Simulation summary

the study of a defect in HSE06 (with r2SCAN's lattice and size correction) run on Li10Mg3Zn7N10 [C222], N vacancy finished: distance of the anion vacancy's deepest level from a band edge, by HSE06 = 0.42 eV